According to PET-MAD-S 1.6 (machine-learned potential), Ti3AlC2 MAX phase (+1% (0001) biaxial strain) has a strain energy per atom of 2.841 meV atom⁻¹ and a ⟨σ_∥⟩ (tension positive) of 3.553 GPa. According to DFT (PBEsol), LuVHg (Fmm2) (-3% biaxial strain in the (010) plane) (remark: doubtful) has a strain energy per atom of 25.46 meV atom⁻¹. At the PET-OMat-S (machine-learned potential) level, HfTi4C2N3 (Imm2, orthorhombic) (-2% (001) biaxial strain) shows a strain energy per atom of 14.83 meV atom⁻¹ and a ⟨σ_∥⟩ (tension positive) of -11.82 GPa. According to DFT (PBEsol), InGa2Al3N6 (P3m1) (-2% uniaxial strain along [0001]) has a strain energy per atom of 4.560 meV atom⁻¹ and a longitudinal stress in uniaxial tension (+) or compression (−) of -6.096 GPa. At the PET-OMat-S (machine-learned potential) level, HfZr3Nb2N6 (P3m1) (+1% biaxial strain in the (0001) plane) shows a strain energy per atom of 2.528 meV atom⁻¹ and a ⟨σ_∥⟩ (tension positive) of 3.421 GPa. According to DFT (r2SCAN), Nb3AsP2 (C2, monoclinic) (+0.8% (100) biaxial strain) has a strain energy per atom of 2.265 meV atom⁻¹ and a ⟨σ_∥⟩ (tension positive) of 2.684 GPa. According to PET-OMat-S (machine-learned potential), ordered TiSi0.75Ge0.25 (P2/m, monoclinic) (+2.4% biaxial strain parallel to (001), zero out-of-plane strain) has a strain energy per atom of 13.43 meV atom⁻¹ and a ⟨σ_∥⟩ (tension positive) of 5.590 GPa. At the DFT (PBE) level, Al3AsSb2 (P3m1, trigonal) (shear strain of +1.5% between the [0001] and [1-100] directions) shows a strain energy per atom of 0.575 meV atom⁻¹ and a stress in shear of 0.433 GPa.